Simulation summary

Al2AsSb in C222 | PW91 | me* 0.20 m_0
GeSi3O8 in C2/m, +2% uniaxial strain along [001] | rigid-ion Morse (force field) | mean atomic volume 9 Å³ per atom